First-principles data

w-AlN, S–vacancy defect pair (S$_\text{N}$–V$_\text{N}$), charge +1, spin 1/2, about C1 symmetry, nucleus: Al with 3 N at 1.88 to 1.90 Å, 2.67 Å from the atom with the most spin | DD-PBE0 on HSE06 geometries (remark: the isotropic part lacks core polarization) | isotropic ²⁷Al hyperfine coupling a 119 MHz | axial ²⁷Al hyperfine coupling b (A∥ = a + 2b) 15.0 MHz
alpha-Al$_{2}$O$_{3}$ (#167), Si–Si defect pair (Si$_\text{Al}$–Si$_\text{Al}$), charge -1, spin 1/2, about C3 symmetry, nucleus: Al with 6 O at 1.84 to 2.01 Å, 4.37 Å from the atom with the most spin, mean of 3 alike | DD-PBE0 on HSE06 geometries (remark: this charge is never the stable one; the isotropic part lacks core polarization) | isotropic ²⁷Al hyperfine coupling a 7.30 MHz | axial ²⁷Al hyperfine coupling b (A∥ = a + 2b) 0.65 MHz
zircon (ZrSiO$_{4}$), Al–P defect pair (Al$_\text{Si}$–P$_\text{Si}$), charge +1, spin 1/2, about Cs symmetry, nucleus: Al with 4 O at 1.71 to 1.81 Å, part of the defect, 1.81 Å from the atom with the most spin | DD-PBE0 on HSE06 geometries (remark: the isotropic part lacks core polarization) | isotropic ²⁷Al hyperfine coupling a -21.9 MHz | axial ²⁷Al hyperfine coupling b (A∥ = a + 2b) 1.45 MHz